| Formula | Space group | System | Theory | Remark | ΔE (vs. Imma phase) [meV per atom] |
|---|---|---|---|---|---|
| ordered W₀.₅Mo₀.₅ | Imma | started as C2/m | revPBE | doubtful: it includes the strain energy of another functional's geometry | 0.54 |